DFT results

compound & space group & functional & compression modulus [GPa] \\
\hline
Ag2GeCl6 & P-31m & r²SCAN+rVV10 & 51 \\